Calculated properties

tetragonal Zn$_{4}$Co$_{3}$Rh (No. 123) was studied in LDA, where its mean density of states in a window of roughly ±0.2 eV centred on E$_{F}$ equals 1.362 states/eV per atom, its DOS spin polarization near E$_{F}$ equals -72.46 % and its maximum site-projected spin moment equals 0.865 Bohr magnetons.

hexagonal ZnBaGe (No. 194) was studied in rMGGAC, where its mean density of states in a window of roughly ±0.2 eV centred on E$_{F}$ equals 0.170 states/eV per atom.

Within AM05, rhombohedral Si$_{2}$GeSn (No. 160) ((0001) biaxial strain, ε = +0.8%) is found to have a mean density of states in a window of roughly ±0.2 eV centred on E$_{F}$ of 0.039 states/eV per atom.

hexagonal Zn$_{3}$Ni$_{2}$Ti$_{3}$ (No. 189) (at the lattice parameters of Ti$_{3}$Ni$_{2}$Au$_{3}$) was studied in HSE06, where its mean density of states in a window of roughly ±0.2 eV centred on E$_{F}$ equals 0.615 states/eV per atom.

Within TPSS, YScCuAg (P4mm) (on the lattice of YScAuAg) is found to have a mean density of states in a window of roughly ±0.2 eV centred on E$_{F}$ of 0.763 states/eV per atom and an avg. Fermi velocity v$_{F}$ of 3.838 10⁵ m/s.

trigonal ZrGeS₃Te (P3m1) was studied in r2SCAN, where its mean density of states in a window of roughly ±0.2 eV centred on E$_{F}$ equals 0.184 states/eV per atom.

Y2TeSe (R3m) was studied in LDA, where its mean density of states in a window of roughly ±0.2 eV centred on E$_{F}$ equals 0.216 states/eV per atom.

Within r2SCAN+rVV10, orthorhombic Ge$_{3}$Se (No. 63) is found to have a mean density of states in a window of roughly ±0.2 eV centred on E$_{F}$ of 0.406 states/eV per atom.

Within PBEsol, monoclinic W$_{5}$TaTi$_{2}$ (No. 12) ((001) biaxial strain, ε = +3%) is found to have a mean density of states in a window of roughly ±0.2 eV centred on E$_{F}$ of 0.845 states/eV per atom, a total energy per atom referenced to zero strain of 25.51 meV atom⁻¹ and an average in-plane normal stress (+ tensile, − compressive) of 9.098 GPa.

orthorhombic Al$_{4}$NAs$_{3}$ (No. 38) was studied in LDA, where its mean density of states in a window of roughly ±0.2 eV centred on E$_{F}$ equals 0.131 states/eV per atom.

trigonal Zn$_{2}$Cu$_{2}$MgSr (No. 164) was studied in LDA, where its mean density of states in a window of roughly ±0.2 eV centred on E$_{F}$ equals 0.441 states/eV per atom.

Within r2SCAN, trigonal Al$_{2}$LaCaSi$_{2}$ (No. 164) is found to have a mean density of states in a window of roughly ±0.2 eV centred on E$_{F}$ of 0.400 states/eV per atom, a polarization-averaged intraband plasma energy of 3.414 eV, an ab-plane unscreened plasma frequency of 3.594 eV, a ħω_p,c of 3.023 eV, a (ρλ)_avg over directions of 21.90 10⁻¹⁶ Ω m² and a product of resistivity and electron mean free path in the ab plane of 19.15 10⁻¹⁶ Ω m².

Within WC, trigonal Al$_{2}$RuTi$_{3}$N$_{2}$ (No. 156) is found to have a mean density of states in a window of roughly ±0.2 eV centred on E$_{F}$ of 0.657 states/eV per atom.

Within PBEsol, monoclinic Zn$_{2}$CaGe$_{2}$ (No. 12) is found to have a mean density of states in a window of roughly ±0.2 eV centred on E$_{F}$ of 0.165 states/eV per atom and a (ρλ)_avg over directions of 48.03 10⁻¹⁶ Ω m².

hexagonal NiFe$_{3}$ (No. 194) was studied in r2SCAN (remark: not the ground state), where its mean density of states in a window of roughly ±0.2 eV centred on E$_{F}$ equals 0.731 states/eV per atom, its DOS spin polarization near E$_{F}$ equals -65.76 % and its maximum site-projected spin moment equals 2.983 Bohr magnetons.

tetragonal MnAuCaSi$_{2}$ (No. 119) was studied in optB88-vdW, where its mean density of states in a window of roughly ±0.2 eV centred on E$_{F}$ equals 0.581 states/eV per atom, its DOS spin polarization near E$_{F}$ equals -15.49 % and its maximum site-projected spin moment equals 3.087 Bohr magnetons.